Computed values

Ni2AgAl3 intermetallic (P3m1, no. 156), (11-20) face, 8.3 Å slab
functional: DFT (PBEsol)
electron work function: 4.31 eV

ZrTiNi4Si12 (zirconium titanium nickel silicide) (C2/m, no. 12)
functional: DFT-LDA
remark: doubtful: it includes the strain energy of another functional's geometry
enthalpy of mixing ΔH_mix from the Immm end members TiNi2Si6 and ZrNi2Si6: 8.995 meV atom⁻¹

AcAt3 (P63/m, no. 176), (0001) face, 4.9 Å slab
functional: DFT (PBEsol)
IP: 6.37 eV

MnRh6Al5 intermetallic (Cmmm, no. 65), (0 1 0) face, 6.3 Å slab
functional: r2SCAN meta-GGA
electron work function: 4.83 eV

Sn4S4Se3Te (Cm), Ga substituting for Sn (site 3 of 3), 1 in 8
functional: DFT (PBEsol)
density of states N(E) averaged over approximately E_F ± 0.4 eV: 0.293 states/eV per atom

KGeO6I (P312, no. 149), neutral I-on-Ge antisite defect, simulation box of 54 atoms
functional: DFT (PBEsol)
remark: doubtful: the moment doesn't fit the electron count, so bands are partly filled on this k-mesh
total spin magnetic moment of the cell: 0.643 μB
maximum local spin moment: 0.030 μB

La3Si2C2 (I4/mmm), (100) surface, 3.8 Å film
functional: vdW-DF3-opt1
electron work function: 2.67 eV

TlCl (thallium chloride) (Fm-3m, no. 225), (0 0 1) face, 12.7 Å slab
functional: r2SCAN meta-GGA
E_vac − E_CBM: 2.32 eV

2H-SnS2 (P-3m1), Bi substituting for Sn, 1 in 9
functional: DFT-LDA
calculated gap between the highest occupied and lowest unoccupied levels: 0.000 eV

ordered Cd0.4Zn0.6Te (Cm, no. 8), neutral missing Te atom (site 4 of 5), simulation box of 30 atoms
functional: N12-SX
calculated max. energy gap near E_F: 1.962 eV
calculated gap between the highest occupied and lowest unoccupied levels: 1.962 eV
measured: Cd0.4Zn0.6Te (alloy, zinc blende, F-43m): optical gap 1.7 eV (film, direct; thermally evaporated, annealed at 400 C in Ar, UV-VIS-NIR spectroscopy)

ZnAl2O4 spinel (Fd-3m, no. 227), Mo replacing Al, 1/8 substitution
functional: r2SCAN meta-GGA
total spin magnetic moment of the cell: 3 μB
maximum local spin moment: 1.912 μB

Co8Al3Si5 (cobalt aluminum silicide) (P1, no. 1)
functional: DFT (PBEsol)
magnetic moment per atom: 0.17 μB per atom

Hf6BGe2 (P31m, no. 157)
functional: r2SCAN meta-GGA
density of states N(E) averaged over approximately E_F ± 0.4 eV: 0.573 states/eV per atom

Sn2HfZrS6 (tin hafnium zirconium sulfide) (Pmc21, no. 26)
functional: r2SCAN meta-GGA
directionally averaged hole effective mass (harmonic mean): 0.682 m_e
enthalpy of mixing ΔH_mix from the Pnma end members SnZrS3 and SnHfS3: 0.299 meV atom⁻¹

GdPd2In (Fm-3m), (110) surface, 9.5 Å film
functional: HISS
electron work function: 3.31 eV

ordered Hg0.6Zn0.4Te (C2, no. 5)
functional: HSE06 hybrid DFT
calculated E_g: 0.72 eV